Within LAK, tetragonal Nb3Ga2 in #127 (r2SCAN lattice parameters and atomic positions) is found to have a Sharvin conductance per unit area through the (001) plane of 0.564 ×10¹⁵ S/m², a Sharvin conductance per unit area through the (100) plane of 0.342 ×10¹⁵ S/m², a Sharvin conductance per unit area through the (110) plane of 0.325 ×10¹⁵ S/m², a Sharvin conductance per unit area through the (101) plane of 0.517 ×10¹⁵ S/m² and a Sharvin conductance per unit area through the (111) plane of 0.483 ×10¹⁵ S/m².

Within r2SCAN meta-GGA, Heusler Pd2ZrAl in Fm-3m (remark: not checked against measurements; the lattice has imaginary phonons at 295 K in one or more functionals) is found to have a Sharvin conductance per unit area through the (001) plane of 0.606 ×10¹⁵ S/m², a Sharvin conductance per unit area through the (110) plane of 0.671 ×10¹⁵ S/m², a Sharvin conductance per unit area through the (111) plane of 0.722 ×10¹⁵ S/m² and an orientation-averaged ballistic conductance per unit area of 0.675 ×10¹⁵ S/m².

Mo2GaC MAX phase (r2SCAN lattice parameters and atomic positions) was studied in HSE06 hybrid DFT, where its Sharvin conductance per unit area through the (0001) plane equals 0.488 ×10¹⁵ S/m², its Sharvin conductance per unit area through the (10-10) plane equals 0.870 ×10¹⁵ S/m², its Sharvin conductance per unit area through the (11-20) plane equals 0.874 ×10¹⁵ S/m² and its Sharvin conductance per unit area through the (10-11) plane equals 0.861 ×10¹⁵ S/m².

orthorhombic CaCd2 in #74 (r2SCAN-optimized geometry with lattice parameters a < b < c) was studied in LAK, where its Sharvin conductance per unit area through the (001) plane equals 0.504 ×10¹⁵ S/m², its Sharvin conductance per unit area through the (100) plane equals 0.479 ×10¹⁵ S/m², its Sharvin conductance per unit area through the (010) plane equals 0.515 ×10¹⁵ S/m², its Sharvin conductance per unit area through the (110) plane equals 0.498 ×10¹⁵ S/m², its Sharvin conductance per unit area through the (101) plane equals 0.505 ×10¹⁵ S/m² and its Sharvin conductance per unit area through the (011) plane equals 0.520 ×10¹⁵ S/m².